First-principles data

| compound | symmetry | method | result |
|---|---|---|---|
| C₅H₇Br₂ClN₂O | P2₁/c | r2SCAN+rVV10 | mean Bader charge (C) 0.33 e; mean Bader charge (H) 0.43 e; mean Bader charge (O) -1.24 e; mean Bader charge (N) -1.34 e; mean Bader charge (Br) -0.01 e; mean Bader charge (Cl) -0.75 e |
| RhMgF₆ | C2/m | r2SCAN+rVV10 | mean Bader charge (Mg) 1.80 e; mean Bader charge (Rh) 2.05 e; mean Bader charge (F) -0.64 e |